{"formula": "AlAs₄Ga₂In", "sg": "Pmm2, No. 25", "xc": "DFT (r2SCAN)", "lattice constant a [Å]": 4.081, "lattice constant b [Å]": 4.085, "lattice constant c [Å]": 11.58}
{"formula": "C₅Si₄Ta", "sg": "P3m1, No. 156", "case": "Ga(Ta) defect, 1 out of 4", "xc": "DFT (r2SCAN)", "lattice constant a [Å]": 3.119, "lattice constant c [Å]": 13.07, "mean distance from the doped site to its 4 nearest neighbours [Å]": 2.029, "change in volume per atom [%]": -0.921}
{"formula": "Fe₂HfO₉Sr₃", "sg": "P3̄m1, No. 164", "case": "Mn(Fe) defect, 1 out of 6", "xc": "DFT (r2SCAN)", "lattice constant a [Å]": 5.541, "lattice constant c [Å]": 6.813, "mean distance from the doped site to its 6 nearest neighbours [Å]": 1.912, "change in volume per atom [%]": -0.098}
{"formula": "Ge₃Hf₃Ti₂", "sg": "P6₃/mcm, No. 193", "case": "Si(Ge) defect, 1 out of 12", "xc": "DFT (r2SCAN)", "lattice constant a [Å]": 7.798, "lattice constant c [Å]": 5.328, "mean distance from the doped site to its 11 nearest neighbours [Å]": 2.813, "change in volume per atom [%]": -0.302}
{"formula": "Cu3Au-type Pt₃Sn", "case": "Ag(Pt) defect, 1 out of 24", "xc": "DFT (r2SCAN)", "lattice constant a [Å]": 4.030, "mean distance from the doped site to its 12 nearest neighbours [Å]": 2.859, "change in volume per atom [%]": 0.378}
{"formula": "HfZrMoRh", "sg": "P4mm", "xc": "DFT (r2SCAN)", "lattice constant a [Å]": 3.290, "lattice constant c [Å]": 6.592}
{"formula": "Co₂Pt₇", "sg": "Fmmm, No. 69", "xc": "DFT (r2SCAN)", "lattice constant a [Å]": 3.853, "lattice constant b [Å]": 11.64, "lattice constant c [Å]": 11.67, "density [g/cm³]": 18.83, "mean distance to the nearest neighbour [Å]": 2.668, "shortest distance between two atoms [Å]": 2.646}
{"formula": "AlB2PAs2", "sg": "Imm2", "xc": "DFT (r2SCAN)", "lattice constant a [Å]": 3.519, "lattice constant b [Å]": 10.56, "lattice constant c [Å]": 5.097, "density [g/cm³]": 4.022, "mean distance to the nearest neighbour [Å]": 2.077, "shortest distance between two atoms [Å]": 1.984}
{"formula": "BeCdGe2As4", "sg": "I-4", "xc": "DFT (r2SCAN)", "lattice constant a [Å]": 5.660, "lattice constant c [Å]": 11.20}
{"formula": "Ir₇Rh", "sg": "Fm3̄m, No. 225", "case": "Pt(Ir) defect (next to 10 Ir and 2 Rh), 1 out of 28", "xc": "DFT (r2SCAN)", "lattice constant a [Å]": 7.683, "mean distance from the doped site to its 12 nearest neighbours [Å]": 2.737, "change in volume per atom [%]": 0.223}
{"formula": "Fe₄NbRh", "sg": "F4̄3m, No. 216", "case": "Hf(Nb) defect, 1 out of 4", "xc": "DFT (PBEsol)", "lattice constant a [Å]": 6.649, "mean distance from the doped site to its 16 nearest neighbours [Å]": 2.805, "change in volume per atom [%]": 1.151}
{"formula": "GaIn₃Se₄", "sg": "P6̄m2, No. 187", "case": "Sb(Se) defect (site 1 of 4), 1 out of 24", "xc": "r²SCAN+D3(BJ)", "lattice constant a [Å]": 3.975, "lattice constant c [Å]": 33.31, "mean distance from the doped site to its 3 nearest neighbours [Å]": 2.614, "change in volume per atom [%]": 0.556}